Q: What does r2SCAN give for a Si₂Ge-back-bonded Ge dangling bond near the interface of SiO2 with strain-free Si0.5Ge0.5(001) (1.4 Å into the Si0.5Ge0.5 from interface 1, total charge 0, reaction: Ge• + H2 → Ge-H + H) (remark: one path at one site in one model; the released atom ends up bonded, not free; the same calculation in HSE06 missed its lab check)?
A: The initial-state energy on the reaction path, measured from the bare neutral dangling bond and isolated H2 is 0.19 eV, the apparent reaction barrier measured from the isolated neutral dangling bond and gaseous H2 is 1.51 eV, the E_FS − E(DB⁰) − E(H2, gas) is 0.58 eV and the total-energy change from separated reactants to separated products is 1.58 eV.